Simulation summary

GGA-PBEsol run on m-HfO₂ (P21/c) with 6.25% Se on the anion sublattice, fully relaxed Hf₃₂O₆₀Se₄ supercell (remark: not checked against measurements) finished: average ion-clamped dielectric constant ε_∞ = 5.53
r2SCAN+rVV10 run on tetragonal P42/nmc phase of ZrO₂ with La (6.25% of cation sites) and Sc (6.25% of cation sites), charge-balanced by vacancies on 3.12% of the O sublattice, fully relaxed Zr₂₈La₂Sc₂O₆₂ supercell, one special quasi-random structure (remark: not checked against measurements; the tetragonal cell is distorted, and is tetragonal only on average; the cell is held, and may deform if free) finished: average ion-clamped dielectric constant ε_∞ = 5.01